Simulation summary

HSE06+D3 predicts that Sb4Te3Se3 [Cm] has a net moment of 0.0 μB per atom. r2SCAN+rVV10 gives CoSn2 [I4/mcm] a net moment of 0.0 μB per atom. r2SCAN+U gives Ba2MnTiO5 [Ima2] a net moment of 0.0 μB per atom. r2SCAN gives Pd2InSe3 [P-3m1] a net moment of 0.0 μB per atom. r2SCAN gives Sr14Sn3As12 [R3] a net moment of 0.0 μB per atom. rev-vdW-DF2 gives CaBe2N2 [I4/mcm] a net moment of 0.0 μB per atom. r2SCAN+U gives LiCoAlF6 [P4_2nm] (remark: the magnetic order is undecided) a net moment of 0.0 μB per atom. r2SCAN+U gives SrNd3Ni2O8 [Amm2] (remark: 4f moments left out; the magnetic order is undecided) a net moment of 0.0 μB per atom. r2SCAN predicts that HfRhPd4 [Cmmm] (remark: the magnetic order is undecided) has a net moment of 0.0 μB per atom. r2SCAN predicts that Li3TbP2 [P-3m1] (remark: 4f moments left out) has a net moment of 0.0 μB per atom. r2SCAN+rVV10 gives Li2Cu3 [I4/mmm] a net moment of 0.0 μB per atom. r2SCAN gives Pd5B [C2/m] a net moment of 0.0 μB per atom. r2SCAN predicts that Nowotny–Juza LiMgAs has a net moment of 0.0 μB per atom. r2SCAN predicts that Fe3GaN [R-3m] has a net moment of 0.0 μB per atom. r2SCAN+rVV10 predicts that PdZnIn [Pnma] has a net moment of 0.0 μB per atom. r2SCAN predicts that KPrTe4 [P4/nbm] (remark: 4f moments left out) has a net moment of 0.0 μB per atom. r2SCAN gives Na6ZnSn2 [C2/m] a net moment of 0.0 μB per atom. r2SCAN gives Rh3Si5 [P2_1/c] a net moment of 0.0 μB per atom. r2SCAN gives Na2ZnRhO4 [P2/m] a net moment of 0.1 μB per atom. r2SCAN predicts that NiZnAl4 [I4/mcm] has a net moment of 0.0 μB per atom. r2SCAN predicts that Sc2HfN3 [C2/m] has a net moment of 0.0 μB per atom. r2SCAN gives InGa2AlO6 [Cm] a net moment of 0.0 μB per atom. r2SCAN gives Ba3SeO6 [C2/m] a net moment of 0.0 μB per atom. r2SCAN gives Y2CoSn6 [Cmmm] a net moment of 0.0 μB per atom.